Calculated properties

Compound, Case, Functional, d_NN(K–O) at q = +1 [Å], d_NN(K–O) at q = 0 [Å]
cubic scandium oxide, K interstitial, DD-RSH-CAM, 2.33, 2.31